Calculated properties

Hf3TiS4Se4, Nb substituting for Hf (site 2 of 3) in a sheet, 1 in 9 by r2SCAN+D3(BJ) (remark: doubtful) -> net spin moment of the cell 0.500 μB, largest spin moment on one atom 0.277 μB